| crystal | space group | theory | Y 4d PDOS per atom integrated over occupied states | occupied Y 4d band center relative to the Fermi level [eV] | Sc 3d PDOS per atom integrated over occupied states | occupied Sc 3d band center relative to the Fermi level [eV] | Au 5d PDOS per atom integrated over occupied states | occupied Au 5d band center relative to the Fermi level [eV] |
|---|---|---|---|---|---|---|---|---|
| Au3ScY2 | P4/mmm | r2SCAN | 2.2 | -2.65 | 1.8 | -2.40 | 9.6 | -5.11 |